First-principles data

With DFT (PBEsol), we obtain for a 2D form of Bi3SbTe6 (biaxially strained in plane by +2%) a mean distance to the nearest neighbour of 3.059 Å, a height between the outermost atoms of 7.328 Å, a shortest distance from Sb to its first shell of neighbours of 2.964 Å and a longest distance from Sb to its first shell of neighbours of 3.209 Å. With DFT (PBEsol), we obtain for BrCs3I2 [P4/mmm] (+1.5% (001) biaxial strain) a volume of 44.3 Å³ per atom. With HSE06@PBE, we obtain for cubic CsPbBr3 [Pm-3m] a calculated smallest direct gap of 2.256 eV. Calculations on La3Mg [Pm-3m] with r2SCAN meta-GGA yield a mean Fermi velocity of 3.772 10⁵ m/s, a shear modulus (Hill average) of 19.77 GPa, a Young's modulus (Hill average) of 48.67 GPa, an elastic constant C11 of 52.24 GPa, an elastic constant C12 of 19.11 GPa and an elastic constant C44 of 22.25 GPa.